Compound; System; Theory; Remark; Work function [eV]; Change in work function from the unmodified surface [eV]
initially clean ZrN(100) after adsorption of 9.5 S atoms per nm²; surface unit cell of 0.84 nm²; r2SCAN+rVV10; "a rebuilt layer, which a real surface needn't reach; the slab may be too thin"; 6.33; 4.04